First-principles data

Within DFT-r2SCAN, ScZr$_{5}$ in Cm (at 1 GPa) is found to have a longest distance from Sc to its first shell of neighbours of 3.280 Å and a change in volume of -1.113 %.

LuScTa2O8 in P2 (+0.75% biaxial strain in the (100) plane) was studied in DFT-r2SCAN, where its longest distance from Sc to its first shell of neighbours equals 2.204 Å and its strain normal to the (100) plane equals -0.750 %.

Within DFT-PBEsol, ScBiO$_{3}$ in Cc (at 2.5 GPa) is found to have a longest distance from Sc to its first shell of neighbours of 2.125 Å and a change in volume of -2.468 %.

Sc$_{4}$TeS$_{2}$ in Cmcm (+1.5% biaxial strain in the (010) plane) was studied in DFT-r2SCAN, where its longest distance from Sc to its first shell of neighbours equals 2.609 Å and its strain normal to the (010) plane equals -1.809 %.

HfScRu in Pmmm (-0.75% uniaxial strain along [010]) was studied in DFT-r2SCAN, where its longest distance from Sc to its first shell of neighbours equals 3.231 Å and its mean transverse strain equals 0.259 %.

Within DFT-r2SCAN, Y$_{6}$ScInN$_{8}$ in C2/m (+2% biaxial strain in the (001) plane) is found to have a longest distance from Sc to its first shell of neighbours of 2.380 Å and a strain normal to the (001) plane of -1.064 %.

ScSe$_{3}$ in Cmcm (-1.2% uniaxial strain along [010]) was studied in r2SCAN+D3(BJ), where its longest distance from Sc to its first shell of neighbours equals 2.944 Å and its mean transverse strain equals 0.075 %.

Within DFT-r2SCAN, Sc$_{4}$Ni$_{6}$SnGe$_{3}$ in Pm (at 1.5 GPa) is found to have a longest distance from Sc to its first shell of neighbours of 3.108 Å and a change in volume of -1.151 %.

In$_{3}$Sc$_{2}$N$_{5}$ in C2/m (+2% uniaxial strain along [001]) was studied in DFT-r2SCAN, where its longest distance from Sc to its first shell of neighbours equals 2.326 Å and its mean transverse strain equals -0.386 %.

Within DFT-HSE06, BaScAuTe$_{3}$ in Cmcm is found to have a longest distance from Sc to its first shell of neighbours of 3.022 Å.

Within DFT-r2SCAN, Sc$_{3}$S in Cmcm is found to have a longest distance from Sc to its first shell of neighbours of 2.798 Å.

Within DFT-r2SCAN, Sc$_{4}$ZrO in C2/c (+4.5% uniaxial strain along [100]) is found to have a longest distance from Sc to its first shell of neighbours of 2.313 Å and a mean transverse strain of -1.089 %.

Sc$_{2}$In$_{2}$Al$_{3}$N$_{7}$ in Cm (-1.6% uniaxial strain along [010]) was studied in DFT-r2SCAN, where its longest distance from Sc to its first shell of neighbours equals 2.333 Å and its mean transverse strain equals 0.530 %.

Within DFT-r2SCAN, Sc$_{3}$AsSeS in Imm2 (-1.5% biaxial strain in the (001) plane) is found to have a longest distance from Sc to its first shell of neighbours of 2.791 Å and a strain normal to the (001) plane of 1.047 %.

Within DFT-HSE06, Sc$_{6}$S$_{2}$OSe$_{6}$ in Imm2 is found to have a longest distance from Sc to its first shell of neighbours of 2.600 Å.

Within DFT-PBEsol, YScInN$_{3}$ in Imm2 (-1.5% uniaxial strain along [001]) is found to have a longest distance from Sc to its first shell of neighbours of 2.359 Å and a mean transverse strain of 0.357 %.